Al<sub>2</sub>CuSn in P4mm, tetragonal by DFT (PBEsol) → formation energy 0.0 eV/atom
LaCu<sub>2</sub>Ge<sub>2</sub> in I4/mmm, tetragonal, external pressure of 8 GPa by AM05 → density of states within about 0.2 eV of the Fermi level 0.260 states/eV per atom